Simulation summary

Within PET-OMat-S (machine-learned potential), Ba2AuIn3 (Cm) (remark: without LO-TO splitting) is found to have a top optical phonon of 133 cm⁻¹.
Within HSE06, CaPbSeO$_{6}$ (P312, no. 149) is found to have a lowest optical phonon at the zone centre (negative if imaginary) of 85.86 cm⁻¹.
Within LDA, Ta$_{2}$NbAsP$_{2}$ (Cc, no. 9) is found to have an energy of formation of -0.92 eV per atom.
AlB$_{2}$N$_{3}$ (Imm2, no. 44) (under an applied pressure of 5 GPa) was studied in LDA, where its volume equals 7.0 Å³ per atom.
YCo$_{4}$Sn (Cmmm, no. 65) was studied in PET-OMat-S (machine-learned potential), where its shear modulus (Hill average) equals 49.33 GPa, its Young's modulus (Hill average) equals 128.1 GPa, its highest zone-centre vibration of the computed cell equals 284.9 cm⁻¹, its Poisson's ratio (Hill average) equals 0.299, its longitudinal speed of sound in a polycrystal equals 4.653 km/s and its transverse speed of sound in a polycrystal equals 2.493 km/s.
Within r2SCAN, K3TaSe3S (Cm) is found to have a hole mass (harmonic mean over directions) of 1.445 m_e.
Within HSE06, SnPbGe$_{4}$ (Imm2, no. 44) (+6.75% [010]/[100] shear strain) is found to have a density of states within about 0.2 eV of the Fermi level of 0.104 states/eV per atom, an energy relative to the unstrained cell of 9.360 meV/atom and a shear stress of 1.599 GPa.
Within optB88-vdW, MgLaCu$_{2}$ (Fm$\bar{3}$m, no. 225) (under biaxial strain of +3.6% in the (111) plane) (remark: doubtful) is found to have an energy relative to the unstrained cell of 8.617 meV/atom.
CrNi (P4/mmm, no. 123) was studied in LDA, where its lowest optical phonon at the zone centre (negative if imaginary) equals 210.3 cm⁻¹.
Within r2SCAN, beta-zirconium molybdate (under uniaxial strain of -1.6% in the [010] direction) is found to have a static permittivity of 13.7.
CsAuHgTe$_{2}$ (Cmme, no. 67) was studied in r2SCAN, where its energy of formation equals -0.57 eV per atom.
Within PBEsol, Ba$_{2}$MgO$_{2}$Cl$_{2}$ (C2/m, no. 12) is found to have a mean electron mass of 0.38 electron masses.